Calculated properties

Task: estimate the PBEsol result for a 6-atom Sb cluster on Si(111), with one CH3 on each top Si atom (unreacted with the surface) (remark: the same calculation in r2SCAN+rVV10 missed its lab check).
Answer: energy of the heaped or upright form less the flat-lying form -2.30 eV

Task: estimate the PBEsol result for a 5-atom In cluster on monolayer MoS2 (unreacted with the surface) (remark: the same calculation in r2SCAN+rVV10 missed its lab check; a larger cell may hold a lower, longer shape).
Answer: energy of the heaped or upright form less the flat-lying form 0.07 eV

Task: estimate the PBEsol result for a 5-atom Au cluster on α-cristobalite SiO2(101) with 4.9 single silanols per nm² (unreacted with the surface) (remark: the same calculation in r2SCAN+rVV10 missed its lab check).
Answer: energy of the heaped or upright form less the flat-lying form -0.05 eV

Task: estimate the r2SCAN+rVV10 result for Cu_4 on TiN(111) with the next N plane completely substituted by O (before reaction with the surface) (remark: this method missed its lab check; an idealized termination).
Answer: energy of the heaped or upright form less the flat-lying form -0.43 eV

Task: estimate the HSE06+D3(BJ)//r2SCAN+rVV10 result for a 4-atom Mg cluster on the bare α-Al$_{2}$O$_{3}$(0001) surface (before reaction with the surface) (remark: the same calculation in r2SCAN+rVV10 missed its lab check; the flat form isn't level).
Answer: energy of the heaped or upright form less the flat-lying form 0.01 eV